First-principles data

At the r2SCAN+rVV10 level, a Cl atom (bonded to Nb, and to Hf of the surface) of intact adsorbed NbCl5 on am-HfO2 with a surface OH concentration of 6.7 per nm² (areal coverage of 0.84 per square nanometer) (remark: one small patch, and a learned potential made the glass; a bond of the surface opens) shows a d_Cl-Nb of 2.65 Å, a Cl(adsorbate)-Hf(surface) bond distance of 2.63 Å and a height relative to the topmost heavy atom of the surface before adsorption of 1.0 Å. According to r²SCAN, one additional O atom incorporated in an amorphous Ta50N32O18 matrix (one simulation cell, highest-energy saddle on the lowest-barrier system-spanning path, near neighbours Ta 1.93, 1.97, 2.30, 2.41 Å, without ZPE) (remark: not checked against measurements; the glass itself settled at a site, which makes this unsure; a most stable site has a host atom moved to another place, and a lower one may have been missed; the chain of hops may not join up in DFT; exchange with the host's own atoms wasn't searched, and may be easier; for H in metallic glasses such barriers are mostly above the measured ones; a learned potential made the glass) has an Ea,diff of 1.84 eV. At the RPBE//r2SCAN+rVV10 level, the reaction O-Si(SiCl3)Cl(OH)* + H2O → O-Si(SiCl3)(OH)2* + HCl (co-reactant's ligand exchange; following O-H* + Si2Cl6 → O-Si(SiCl3)Cl2* + HCl and then O-Si(SiCl3)Cl2* + H2O → O-Si(SiCl3)Cl(OH)* + HCl; the grafted Si is bonded to one O of the surface; SiCl3 = trichlorosilyl) on α-cristobalite SiO2(101) with a single-silanol surface concentration of 4.9 × 10¹⁴ cm⁻² (cell area 1.63 nm²) (remark: r2SCAN+rVV10 missed its lab check on barriers; a higher saddle may lie on the way; a lower path may exist) shows a transition-state energy above the adsorbed reactants of 1.28 eV, a transition state energy ETS referenced to the non-interacting reactants of 0.85 eV and a reverse activation energy relative to the adsorbed products of 1.16 eV. At the r²SCAN level, the Cu-Cu pair (Cu on Ru's site) in Ru in P63/mmc (96-site supercell, 3.78 Å apart, on lattice sites 3.79 Å apart, sharing 4 host neighbours) (remark: this method missed its lab check on indium's pairs in Cu and Ag) shows a binding energy of the complex (positive if association is favoured) of 0.016 eV. At the binary-encounter-Bethe (BEB) theory on G0W0 levels//ωB97X-D3(BJ) level, gaseous TeCl(SMe) (name: chloro(methanethiolato)tellurium) (remark: not checked against measurements) shows an ionization rate constant Kiz for Maxwellian electrons at Te = 2 eV of 8.2e-16 m³/s, an ionization rate constant Kiz for Maxwellian electrons at Te = 3 eV of 5.5e-15 m³/s, an ionization rate constant Kiz for Maxwellian electrons at Te = 5 eV of 3e-14 m³/s and an ionization rate constant Kiz for Maxwellian electrons at Te = 10 eV of 1.3e-13 m³/s. According to r²SCAN, Ga on Hf's site at the I2 stacking fault on (0001) in hafnium (Hf) in P6_3/mmc has a nearest-neighbour distance of Ga at the site closest to the fault plane of 3.098 Å, a Ga nearest-neighbour distance far from the fault plane of 3.075 Å and a relaxation volume far from the fault of -8.4 Å^3. At the RPBE on r2SCAN geometries level, the point defect Au(Ta) in tantalum nitride (TaN) in P-6m2 (remark: not checked against measurements) shows a heat of solution of gold (references: bulk Au and bulk Ta) of 5.37 eV. According to LAK on r2SCAN geometries, an O atom (bonded to 1 In and 3 Zn; 3.87 Å from the defect) at interstitial H (charge -1; as a hydroxyl; nearest metals Zn at 2.2 Å, In at 2.4 Å, In at 2.6 Å, Zn at 2.7 Å and Zn at 2.8 Å) in amorphous In-Ga-Zn oxide (In:Ga:Zn = 2:1:3) (remark: such values missed their lab check; a learned potential made the glass; it may ionize in a larger cell; metals trap two of the electrons, and in HSE06 such forms are almost never as stable as charge +1; the sign means little, as η is near 1) has an oxygen-17 quadrupolar coupling C_Q of 1.55 MHz. According to HSE, the F(O)–C(O) complex in monoclinic zirconia (charge 0, spin 1/2, on the O site with 4 Zr at a mean 2.21 Å and the O site with 3 Zr at a mean 2.09 Å, about C1 symmetry, nucleus: Zr with 5 O at 2.09 to 2.17 Å, 1 F at 2.22 Å and 1 C at 2.24 Å, 2.24 Å from the atom with the most spin) (remark: this charge is never the stable one; the isotropic part is numerically unsure by about 3 MHz; the isotropic part lacks core polarization) has a smallest-magnitude principal value of the ⁹¹Zr hyperfine tensor of -42.8 MHz, a ⁹¹Zr principal hyperfine coupling constant of intermediate magnitude of -45.1 MHz and a zirconium-91 principal hyperfine coupling (largest in magnitude) of -82.0 MHz. At the PW6B95-D3(BJ)//ωB97X-D3(BJ) level, gas-phase ligand exchange between Co(CH2CHCH2)(CO)3 and SiCl4 to form CoCl(CO)3 and SiCl3CH2CHCH2 (remark: not checked against measurements) shows a ΔH of reaction at 298 K of -5.1 kJ mol⁻¹. According to LAK on r2SCAN geometries, an O atom (bonded to 2 In, 1 Ga and 1 Zn; 3.35 Å from the defect) at interstitial H (charge +1; as a hydroxyl; nearest metals In at 2.6 Å, In at 2.6 Å, Ga at 2.6 Å, Ga at 2.7 Å and In at 3.0 Å) in a-In–Ga–Zn–O with cation ratio In:Ga:Zn = 3:2:1 (remark: such values missed their lab check; a learned potential made the glass) has an oxygen-17 quadrupolar coupling C_Q of 3.00 MHz. According to LAK on r2SCAN geometries, an O atom (bonded to 1 In, 1 Ga and 1 Zn; 3.00 Å from the defect) at an O vacancy (charge 0; the missing O was bonded to 3 In; nearest metals In at 1.5 Å, In at 2.2 Å, In at 2.6 Å, In at 3.5 Å and Zn at 3.5 Å) in amorphous In-Ga-Zn oxide (In:Ga:Zn = 5:1:6) (remark: such values missed their lab check; a learned potential made the glass; includes a lasting rearrangement of the glass) has an oxygen-17 quadrupolar coupling C_Q of 3.43 MHz. According to B3LYP-D4/C-PCM, the third transition state in the aqueous cleavage of the Ge-O bond of Ge(OH)3-OSiH3 (a cluster model of SiGe's oxide) by OH⁻ (6 further explicit waters, etchant at 1 mol/L, associative path; at this point: Ge-O breaks) has a Ge–O distance to the leaving group of 2.555 Å and an imag. freq. (abs. value) of 87 1/cm. According to DD-PBE0 on HSE06 geometries, the V(N)–C(B) complex in h-boron nitride (at the measured lattice, charge +1, spin 1/2, about C2v symmetry, nucleus: N with 1 C at 1.32 Å and 2 B at 1.48 to 1.50 Å, 1.32 Å from the atom with the most spin, mean of 2 alike) has a ¹⁴N isotropic hyperfine coupling constant of 11.5 MHz, a dipolar hyperfine coupling T of ¹⁴N (A∥ = A_iso + 2T) of 3.14 MHz, a CQ(¹⁴N) of 1.45 MHz and a spin-up minus spin-down electron count in the atom's Voronoi cell of 0.019 electrons. At the RPBE-D3//r2SCAN+rVV10 level, O3 on InP(100)(2×2) terminated by P dimers carrying one H per dimer (0.72 intact molecules per nm²) (remark: not checked against measurements; at best metastable, as a reacted form is lower in r2SCAN+rVV10; a bond of the surface opens) shows an adsorption energy E_ads (negative = exothermic) of -2.22 eV. According to HISS + one-dimensional multiphonon theory with HSE06 coupling, the V(O)–N(O) complex in bixbyite indium oxide (total magnetization (μB): 1 for q = +2, 0 for q = +1, metastable minimum for q = +2) (remark: one charge is never the lowest (negative U); other routes probably dominate; such values missed their lab check badly, and real capture can be far faster) has a direct multiphonon-emission cross section for conduction-band electron capture at 300 K, q = +2 of 2e-16 cm². According to r2SCAN+rVV10//rev-vdW-DF2, Al(CH3)2Cl* → Al(CH3)2* + Cl*, Al/Ni-terminated NiAl(110), 1.2 iPr-dad nm⁻² precoverage (1.64 nm² cell, iPr-dad: 1,4-diisopropyl-1,4-diazabutadiene) (remark: the same calculation in rev-vdW-DF2 missed its lab check on clean surfaces' barriers; the saddle has no imaginary mode on a rigid slab) has an ETS − EIS, with the adsorbed reactant as initial state of 0.13 eV and a TS energy vs. gas-phase reactant of -1.39 eV. According to LAK on r2SCAN geometries, an In atom (bonded to 5 O at 2.04 to 2.20 Å) in non-crystalline In-Ga oxide of metal composition In:Ga = 3:1 (sample 6, generated by quenching, no defect introduced) (remark: such values missed their lab check, which had only other elements; a learned potential made the glass) has a ¹¹⁵In NQCC (C_Q) of 280 MHz. At the r2SCAN+rVV10//rev-vdW-DF2 level, an adlayer of atomic Cu on Al/Cu-terminated θ-CuAl2(101) (supercell area of 1.41 nm²) (remark: not checked against measurements; the surface itself rearranges; may be far too high, as forms that rebuild the surface were set aside) shows an average formation energy per adsorbate with respect to solid Cu, 8.5 adsorbates/nm² of -0.05 eV. According to HSE, O interstitial in amorphous In-Ga-Zn-O (In:Ga:Zn = 1:1:2) (at a site where it rests at charge 0 as a peroxide ion, with O bonded to Zn at 1.97 Å, In at 2.17 Å, and O bonded to Zn at 2.06 Å, Zn at 2.06 Å, Zn at 2.41 Å, Fermi level at the conduction band minimum, against ½O2) (remark: a learned potential made the glass; not checked against measurements, and a related check on crystals missed; one site in one model) has an energy required to form the defect in charge state 0 of 0.84 eV and an energy required to form the defect in charge state -2 of -0.78 eV. At the GGA-PBEsol level, Si,Sn-codoped polar orthorhombic HfO2 (Pca2₁) with 6.25% Si and 6.25% Sn on the cation sites (zero pressure, single Hf28Si2Sn2O64 SQS realization, uniform (no nucleation or domain walls) switching through the tetragonal phase) (remark: not checked against measurements; the polar phase is strongly distorted; the tetragonal structure is distorted) shows a polarisation switching barrier of 21.9 meV per formula unit, an energy of the switched state referenced to the as-built state, dopants staying on the same sites of 9.8 meV per formula unit and a Psp (half the switching charge along c) of 35.1 μC/cm². According to rev-vdW-DF2//r2SCAN+rVV10, the ligand transfer F* + B(NMe2)3 → NMe2* + BF(NMe2)2, which hands NMe2 to a top Zn atom (originally bonded to 4 F and 1 O) on fluorinated wurtzite ZnO(10-10) with 11.9 F/nm² (1.34 nm² supercell) (remark: not checked against measurements; its electronic state is in doubt; the surface is metastable, as it has a lower form) has a ΔE_ads before reaction (negative if bound) of -0.92 eV. According to harmonic transition-state theory on rev-vdW-DF2, the reaction CH3CH2OH* → CH2CH2OH* + H* on Ir(111) precovered with 7.8 Cl per nm² (1.03 nm² cell) (remark: this method missed its lab check on clean surfaces' barriers; the barrier may be too high, as the path starts above the reactants' lowest state; the search may have missed a lower arrangement of the layer) has a base-10 logarithm of the reaction probability per incident gas molecule at 300 °C, if not blocked by the layer of -11.2. At the optB88-vdW on rev-vdW-DF2 geometries level, an ordered monolayer of the alkene C13H24 (Si-H* + R-CH=CH2 → Si-CH2CH2R*, R = undec-10-enyl) on hydrogen-terminated silicon (111) surface with a single hydrogen atom on every outermost silicon atom (Γ = 3.91 molecules nm⁻², 2/cell) (remark: this kind of calculation missed its lab check; such changes were mostly too negative) shows a ΔWF upon coating (vacuum-level offset, band bending not included) of -0.50 eV.